transition-state theory on optB88-vdW//r2SCAN+rVV10 run on amorphous HfO2 with 6.7 OH per nm², benzotriazole adsorbed, 1.19 nm² cell (remark: not checked against measurements; one patch of a glass that a learned potential made) finished: activation energy for molecular desorption from the Arrhenius equation at 250 °C = 1.50 eV, 150 °C rate constant for desorption as the intact molecule, as log10(k/s⁻¹) = 0.5, 250 °C rate constant for desorption as the intact molecule, as log10(k/s⁻¹) = 4.0, 350 °C rate constant for desorption as the intact molecule, as log10(k/s⁻¹) = 6.3, 450 °C rate constant for desorption as the intact molecule, as log10(k/s⁻¹) = 8.0
transition-state theory on optB88-vdW//r2SCAN+rVV10 run on amorphous Al2O3 with 7.2 OH/nm², tricarbonyl(cycloheptatriene)molybdenum adsorbed on a full inhibitor layer of butylphosphonic acid (bound by BuPO3H2 + OH* → PC4H10O3* + H2O; 5.4 per nm²), 1.11 nm² surface unit cell (remark: not checked against measurements; one patch of a glass that a learned potential made; the reference layer relaxed to a lower form; the slab has a lower form; with estimated vibrations) finished: activation energy for molecular desorption from the Arrhenius equation at 250 °C = 0.84 eV, 150 °C rate constant for desorption as the intact molecule, as log10(k/s⁻¹) = 7.9, 250 °C rate constant for desorption as the intact molecule, as log10(k/s⁻¹) = 9.8, 350 °C rate constant for desorption as the intact molecule, as log10(k/s⁻¹) = 11.1
transition-state theory on ωB97M-V//r2SCAN+rVV10 run on methylated amorphous SiO2 with 2.8 Si-CH3/nm² and 1.4 OH/nm² (model of SiOCH), butylsilane adsorbed, 1.45 nm² surface unit cell (remark: not checked against measurements; one patch of a glass that a learned potential made; the slab may have a lower form) finished: activation energy for molecular desorption from the Arrhenius equation at 250 °C = 0.57 eV, 150 °C rate constant for desorption as the intact molecule, as log10(k/s⁻¹) = 10.5, 250 °C rate constant for desorption as the intact molecule, as log10(k/s⁻¹) = 11.9, 350 °C rate constant for desorption as the intact molecule, as log10(k/s⁻¹) = 12.7
transition-state theory on r2SCAN+rVV10 run on clean tungsten (110) surface, (1-ethyl-1,4-cyclohexadiene)(ethylbenzene)ruthenium adsorbed, 1.13 nm² surface unit cell (remark: crowded by its periodic images; the adsorbed molecule has a nearly broken bond) finished: activation energy for molecular desorption from the Arrhenius equation at 250 °C = 5.80 eV, log10 of the pre-exponential factor for molecular desorption in s⁻¹ at 250 °C = 21.0, 150 °C rate constant for desorption as the intact molecule, as log10(k/s⁻¹) = -48.1, 250 °C rate constant for desorption as the intact molecule, as log10(k/s⁻¹) = -34.9, 350 °C rate constant for desorption as the intact molecule, as log10(k/s⁻¹) = -26.0, 450 °C rate constant for desorption as the intact molecule, as log10(k/s⁻¹) = -19.5